Calculated properties

We ran r2SCAN on an Al vacancy in the near-interface region of SiO2 on polar-face Al0.25Ga0.75N (Al0.25Ga0.75N side of interface 1 (metal face (0001), against SiO2), 5.9 Å deep, coordinated by 4 N) (remark: one site in one model; the defect moves or rebonds away from this site; includes a wider rearrangement of the stack; not converged with the cell's size; an unsure charge correction; the same calculation in HSE06 missed its lab check) and found that its effective U for charge state +3 is 0.85 eV.
We ran PBEsol on an anatase cell of 16 TiO2 units with dysprosium replacing 1 of the titanium atoms and 1 H in the interstices (most favorable arrangement found, cell and ions relaxed, space group Pm, axes referred to ideal anatase, a ≤ b) (remark: not checked against measurements) and found that its unit cell parameter a is 3.790 Å, its lattice parameter b is 3.795 Å, its lattice constant c is 9.739 Å, its V per formula unit is 35.02 Å3 and its greatest deviation of any interaxial angle from 90° is 0.4 deg.